{"formula": "InGaZnO4 (amorphous, low density, 4.75 g/cm³)", "case": "O atom (bonded to 2 In and 1 Ga; 3.39 Å from the defect) at an O vacancy holding one H (charge -1; as H on metal; the missing O was bonded to 2 In and 1 Ga; nearest metals Ga at 1.7 Å, In at 2.6 Å, Ga at 3.2 Å, Zn at 3.3 Å and In at 3.5 Å)", "xc": "HSE06 on r2SCAN geometries", "remark": "such values missed their lab check; a learned potential made the glass; it may ionize in a larger cell; metals trap two of the electrons, and in HSE06 such forms are almost never as stable as charge +1; the sign means little, as η is near 1", "nuclear quadrupole coupling constant C_Q of ¹⁷O [MHz]": 5.39}